First-principles data

cubic perovskite LaCuO₃ by a test of r²SCAN+U's magnetic order (no splitting calculated) (remark: not an altermagnet) → average altermagnetic spin splitting (HSE06) 0.000 eV
monoclinic HoCu₂O₄ in C2/c, no. 15 by a study of an altermagnet's splitting in HSE06 (with r²SCAN's k-mesh correction) (remark: from a coarse k-mesh) → average altermagnetic spin splitting (HSE06) 0.037 eV
tetragonal Cu₂BeO₃ in P-4m2, no. 115 by HSE06 hybrid DFT → average altermagnetic spin splitting (HSE06) 0.272 eV
rhombohedral Ca₃IrO₆ in R-3, no. 148 by a test of r²SCAN's magnetic order (no splitting calculated) (remark: not an altermagnet) → average altermagnetic spin splitting (HSE06) 0.000 eV
MgVO2 in Fd-3m by a test of r²SCAN+U's magnetic order (no splitting calculated) (remark: not an altermagnet) → average altermagnetic spin splitting (HSE06) 0.000 eV
TbVO3 in Pnma by a test of r²SCAN's magnetic order (no splitting calculated) (remark: not an altermagnet, but too close in energy to one to be ranked) → average altermagnetic spin splitting (HSE06) 0.000 eV
rhombohedral Nd₆TcO₁₂ in R-3, no. 148 by a test of r²SCAN's magnetic order (no splitting calculated) (remark: not an altermagnet) → average altermagnetic spin splitting (HSE06) 0.000 eV
monoclinic Sr₃BiMnFeTa₂O₁₂ in Cc, no. 9 by HSE06 hybrid DFT → average altermagnetic spin splitting (HSE06) 0.066 eV
monoclinic ZrTcO₄ in P2/c, no. 13 by a test of r²SCAN's magnetic order (no splitting calculated) (remark: not an altermagnet) → average altermagnetic spin splitting (HSE06) 0.000 eV
YBiFeMoO7 in Cc by HSE06 hybrid DFT → average altermagnetic spin splitting (HSE06) 0.254 eV
spinel zinc manganite by a study of an altermagnet's splitting in HSE06 (with r²SCAN+U's k-mesh correction) (remark: from a coarse k-mesh) → average altermagnetic spin splitting (HSE06) 0.079 eV
Na2CoO3 in Cmc21 by HSE06 hybrid DFT → average altermagnetic spin splitting (HSE06) 0.036 eV